| Compound | Space group | System | Theory | Remark | Result |
|---|---|---|---|---|---|
| 2H-molybdenum diselenide | P63/mmc | Sc substituting for Mo | HSE06 hybrid DFT | less sure for a partly filled d or f shell; not checked against measurements | charge-state transition level (-1/0) referenced to the VBM 0.28 eV; charge-state transition level (-1/0) under the CBM 1.13 eV; charge-state transition level (-2/-1) referenced to the VBM 0.81 eV; charge-state transition level (-2/-1) under the CBM 0.61 eV |
| ordered Hf0.5Zr0.5O2 | Pc | Ta substituting for Hf, total magnetic moment 1 μB for q = 0 and 2 μB for q = -1 | DD-r2SCAN | - | charge-state transition level (-1/0) referenced to the VBM 5.42 eV; charge-state transition level (-1/0) under the CBM 0.92 eV |
| LiNbO3-type lithium tantalate | - | Ag substituting for Ta | DD-RSH-CAM | less sure for a partly filled d or f shell; the carriers may be the host's own; a charge may not be stable | charge-state transition level (+3/+4) referenced to the VBM 2.02 eV; charge-state transition level (+3/+4) under the CBM 4.52 eV |
| hexagonal molybdenum disilicide | - | Au in an interstitial position | DD-RSH-CAM | an unsure finite-size correction; a lower state may be missing; spin-orbit coupling matters here, and is left out; less sure for a partly filled d or f shell; a charge may not be stable; this method missed its lab check | charge-state transition level (-1/+1) referenced to the VBM 0.31 eV; charge-state transition level (-1/+1) under the CBM 0.06 eV |
| silicon carbodiimide nitride | Aea2 | Pd in an interstitial position | G0W0@r2SCAN + r2SCAN relaxation energies | a lower state may be missing; less sure for a partly filled d or f shell; an unsure finite-size correction; the host's gap may be too narrow; not converged with the cell's size; not checked against measurements | charge-state transition level (+1/+2) referenced to the VBM 1.39 eV |
| rhombohedral lithium niobate | R3c | Mn substituting for Li | r2SCAN with HSE06 band edges | less sure for a partly filled d or f shell; the carriers may be the host's own; a charge may not be stable; the host's gap is unsure; this method missed its lab check | charge-state transition level (+4/+5) referenced to the VBM 0.66 eV; charge-state transition level (+4/+5) under the CBM 4.37 eV; charge-state transition level (+3/+4) referenced to the VBM 0.66 eV; charge-state transition level (+3/+4) under the CBM 4.37 eV |
| ordered Sc0.125Al0.875N | Cm | Pd in an interstitial position, alloy with ordered site occupancies | r2SCAN with HSE06 band edges | a lower state may be missing; not converged with the cell's size; less sure for a partly filled d or f shell; the host's gap may be too narrow | charge-state transition level (0/+1) referenced to the VBM 1.85 eV; charge-state transition level (0/+1) under the CBM 3.49 eV |
| alpha-Al2O3 | R-3c | Hg on Al's site, net spin 0 μB at charge -1 and 1 μB at charge -2 | DD-r2SCAN | - | charge-state transition level (-2/-1) referenced to the VBM 8.52 eV; charge-state transition level (-2/-1) under the CBM 1.63 eV |
| rhombohedral BaTiO3 | R3m | Ir on Ba's site | DD-RSH-CAM | spin-orbit coupling matters here, and is left out; less sure for a partly filled d or f shell; an unsure finite-size correction; the carriers may be the host's own; a charge may not be stable | charge-state transition level (+4/+7) referenced to the VBM 1.19 eV; charge-state transition level (+4/+7) under the CBM 4.00 eV |
| IGZO | P2/m | Al substituting for Zn complexed with an In monovacancy, ordered cation arrangement, at the In site with 6 O nearest neighbours, mean distance 2.19 Å, net magnetization 1 μB in charge state +1 and 2 μB in charge state 0, metastable structure in charge state +1 | HISS | the same atoms are lower as another defect; may be a broken-symmetry spin state; one charge is never the lowest (negative U); the spin is unsure; this method missed its lab check | charge-state transition level (0/+1) referenced to the VBM 1.13 eV; charge-state transition level (0/+1) under the CBM 2.91 eV |
| BN | F-43m | C on N's site next to Mg on B's site, in its lowest form at each charge | HSE06 hybrid DFT | not checked against measurements | charge-state transition level (-1/0) referenced to the VBM 1.63 eV; d(E_T − E_V)/dp, 0/-1 level 5 meV/GPa; pressure dependence of the (0/-1) level depth below E_C, d(E_C − E_T)/dP -2 meV/GPa |
| ordered In0.75Al0.25As | P-43m | Ag substituting for In, alloy with ordered site occupancies | DD-RSH-CAM | spin-orbit coupling matters here, and is left out; may be too deep; less sure for a partly filled d or f shell | charge-state transition level (-1/0) referenced to the VBM 0.39 eV; charge-state transition level (-1/0) under the CBM 0.76 eV; charge-state transition level (-2/-1) referenced to the VBM 0.79 eV; charge-state transition level (-2/-1) under the CBM 0.36 eV |
| 4H-silicon carbide | P63mc | Ti substituting for Si complexed with the C self-interstitial, charge-state-specific ground-state geometry | DD-r2SCAN | not checked against measurements | charge-state transition level (0/+2) referenced to the VBM 1.16 eV; d(E_T − E_V)/dp, +2/0 level 3 meV/GPa; pressure dependence of the (+2/0) level depth below E_C, d(E_C − E_T)/dP 0 meV/GPa |
| hafnon (hafnium silicate) | - | Sb substituting for Hf, total magnetic moment 1 μB for q = -2 and 0 μB for q = -3 | r2SCAN meta-GGA | one charge is never the lowest (negative U); this method missed its lab check | charge-state transition level (-3/-2) referenced to the VBM 5.61 eV; charge-state transition level (-3/-2) under the CBM 0.39 eV |
| OH on S's site in free-standing monolayer SnS (puckered) | - | - | rev-vdW-DF2 | an unsure charge correction; such values missed their lab check | charge-state transition level (-2/-1) referenced to the VBM 2.31 eV; charge-state transition level (-2/-1) under the CBM -0.81 eV; (-1/-2) charge transition level relative to the vacuum level -2.48 eV |
| rhombohedral LaAlO3 | R-3c | Er on Al's site | DD-RSH-CAM | r2SCAN misplaces the host's 4f levels; the host's gap may be too wide | charge-state transition level (0/+1) referenced to the VBM 1.10 eV; charge-state transition level (0/+1) under the CBM 5.32 eV |
| tungsten trioxide | P21/c | Ru substituting for W | DD-RSH-CAM | less sure for a partly filled d or f shell; a charge may not be stable | charge-state transition level (+1/+2) referenced to the VBM 0.04 eV |
| diamond-cubic germanium | - | substitutional As complexed with a vacancy, total magnetic moment 0 μB for q = -1 and 1 μB for q = -2 | HSE06 hybrid DFT | the spin is unsure; depends on the cell's size | charge-state transition level (-2/-1) referenced to the VBM 0.40 eV; charge-state transition level (-2/-1) under the CBM 0.39 eV |
| monoclinic HfO2 | P21/c | Ti on Hf's site next to interstitial Li, in its lowest form at each charge | HSE06 hybrid DFT | not checked against measurements | charge-state transition level (0/+1) referenced to the VBM 3.35 eV; d(E_T − E_V)/dp, +1/0 level 7 meV/GPa; pressure dependence of the (+1/0) level depth below E_C, d(E_C − E_T)/dP -7 meV/GPa |
| zinc blende ZnTe | - | P substituting for Te complexed with a Zn monovacancy, charge-state-specific ground-state geometry | HSE06 hybrid DFT | the pair may not be bound; not checked against measurements | charge-state transition level (-3/-2) referenced to the VBM 1.69 eV; d(E_T − E_V)/dp, -2/-3 level -29 meV/GPa; pressure dependence of the (-2/-3) level depth below E_C, d(E_C − E_T)/dP 138 meV/GPa |
| InAl3P4 | P-43m | Ir on Al's site, an ordered alloy | r2SCAN with HSE06 band edges | spin-orbit coupling matters here, and is left out; less sure for a partly filled d or f shell; a charge may not be stable; the host's gap may be too narrow | charge-state transition level (-2/-1) referenced to the VBM 2.22 eV; charge-state transition level (-2/-1) under the CBM 0.18 eV |
| cubic zinc sulfide | - | As in an interstitial position | r2SCAN with HSE06 band edges | a lower state may be missing; an unsure finite-size correction; may be too deep; a charge may not be stable; the host's gap may be too narrow; the guest may have taken a host atom's site | charge-state transition level (+2/+3) referenced to the VBM 0.60 eV; charge-state transition level (+2/+3) under the CBM 2.78 eV |
| arsenic triselenide | C2/m | Au in an interstitial position | DD-RSH-CAM | a lower state may be missing; spin-orbit coupling matters here, and is left out; less sure for a partly filled d or f shell; this method missed its lab check | charge-state transition level (-1/+1) referenced to the VBM 0.66 eV; charge-state transition level (-1/+1) under the CBM 0.28 eV |
| Al7BN8 | Cm | Li in an interstitial position, alloy with ordered site occupancies | r2SCAN with HSE06 band edges | a lower state may be missing; the carriers may be the host's own; the host's gap may be too narrow | charge-state transition level (0/+1) referenced to the VBM 3.88 eV; charge-state transition level (0/+1) under the CBM 1.21 eV |